Computed values

Task: estimate the TASK result for a neutral Sr monovacancy (V(Sr)) in Dion–Jacobson layered perovskite CsSr₂Nb₃O₁₀ (32 atoms/cell).
Answer: net μ_spin per cell 1.977 Bohr magnetons and largest atomic spin magnetic moment 0.315 Bohr magnetons

Task: estimate the LDA result for a (010)-oriented surface of orthorhombic In₂SnTeO₈ [Cmmm, #65] (slab thickness = 10.5 Å).
Answer: ionization energy 7.58 eV

Q: What does MS1 give for monoclinic SnSe₃ [P2₁/m, #11]?
A: The V/N is 29.1 Å³/atom.

Task: estimate the r2SCAN result for a (101)-oriented surface of tetragonal Ta₄IrCo [P4/mcc, #124] (slab thickness = 9.8 Å).
Answer: work function 4.46 eV

Task: estimate the MS0 result for a (100)-oriented surface of orthorhombic HfRhSi [Pnma, #62] (slab thickness = 12.9 Å).
Answer: near-Fermi-level density of states (DOS, window half-width ≈ 0.2 eV) 0.542 states/eV per atom

Task: estimate the SevenNet-0 (machine-learned potential) result for monoclinic Hf₂ZrTiSe₈ [P2, #3] (remark: doubtful: it includes the strain energy of another functional's geometry).
Answer: enthalpy of formation -1.28 eV per atom

Q: What does BEEF-vdW give for F on a lattice site (F(Si)) (site 2 of 3) in open-framework Si (Si24) [Cmcm, #63] (1 of 36 replaced) (remark: doubtful: it includes the strain energy of another functional's geometry)?
A: The substitutional energy is -0.97 eV.

Q: What does SCAN+rVV10 give for substitutional W on the Ti site (W(Ti)) in hexagonal Ti₃Ir₂Sn₃ [P6̄2m, #189] (1 of 9 replaced) (remark: doubtful: it includes the strain energy of another functional's geometry)?
A: The substitutional energy is 2.41 eV.

Q: What does PBEsol give for substitutional Rb on the Sr site (Rb(Sr)) in monoclinic SrAl₄O₇ [C2/c, #15] (1 of 4 replaced)?
A: The net μ_spin per cell is 1 Bohr magnetons and the largest atomic spin magnetic moment is 0.334 Bohr magnetons.

Q: What does PET-OMat-S (machine-learned potential) give for orthorhombic CoPd₅Cu₆Sn₄ [Fmmm, #69]?
A: The polycrystalline transverse sound velocity is 1.770 km s⁻¹ and the θ_D^el is 240.4 K.

Task: estimate the r2SCAN+D3(BJ) result for the (100) surface of Cs2SbOF5 [I4mm] (6.3 Å film).
Answer: electron affinity 2.10 eV

Q: What does BEEF-vdW give for a neutral Ca-on-Rb antisite defect (Ca(Rb)) in cubic Rb₂CaNiF₆ [Fm3̄m, #225] (30-atom supercell, referenced to the pure elements) (remark: doubtful: it includes the strain energy of another functional's geometry)?
A: The energy of formation is -1.10 eV.

Q: What does HISS+SOC give for a (110)-oriented surface of monoclinic PdAu₂Sn₂Sb₂ [C2/m, #12] (slab thickness = 7.9 Å)?
A: The calculated energy band gap is 0.00 eV.

Task: estimate the PET-OMAD-S (machine-learned potential) result for a (0001)-oriented surface of rhombohedral In₈GaSn₆ [R3̄, #148] (slab thickness = 12.7 Å).
Answer: specific surface energy 0.40 J/m²

Q: What does LDA give for Pb substituting for Sb in SbSeCl [R-3m] (1 in 8) (remark: doubtful: it includes the strain energy of another functional's geometry)?
A: The substitutional energy is 0.11 eV.

Task: estimate the BEEF-vdW result for Ge substituting for Al (site 2 of 6) in Re4Al11 [P-1] (9.09% Ge).
Answer: near-Fermi-level density of states (DOS, window half-width ≈ 0.4 eV) 0.137 states/eV per atom